Computed values

| crystal | space group | method | result |
|---|---|---|---|
| hexagonal Ti3Ir2In3 | P-62m | DFT (LDA) | density of states within about 0.2 eV of the Fermi energy 0.477 states/eV per atom |
| rhombohedral Mg2SnGeSe6 | R3 | SevenNet-l3i5 (machine-learned potential) | softest optical mode frequency at q = 0 (negative if unstable) 55.28 1/cm |